BaAg2TiSe4 in I222, biaxially strained by -2% in the (001) plane
functional: PET-MAD-S 1.6 (machine-learned potential)
volume: 26.7 Å³ per atom